Calculated properties

compound & space group & system & functional & remark & minimum Cu–Cu distance at maximum stress among atoms that are neighbors in the unstrained crystal [angstrom] & longest Cu–Cu bond length at peak stress (bonds as defined in the unstrained crystal) [angstrom] \\
\hline
Cu & Fm$\bar{3}$m, no. 225 & shear plane (110), shear direction [001], remaining stresses zero & r2SCAN & past the first instability in r2SCAN & 2.38 & 2.86 \\